Computed values

Within r²SCAN, LaAgTe₂ (space group P-3m1, trigonal) is found to have a calculated bandgap of 1.16 eV. Measurements on TlInSe2 (I4/mcm) find a band gap of 1.21 eV (single crystal, indirect). Within DD-r2SCANH with spin-orbit coupling, tetragonal TlInSe2 (space group I4/mcm) is found to have a calculated bandgap of 1.15 eV. La2Al3I12Cl3 (space group P21) was studied in HSE, where its calculated bandgap equals 4.13 eV. TeBr₄ (space group I-43m, cubic) was studied in HSE, where its calculated bandgap equals 3.33 eV.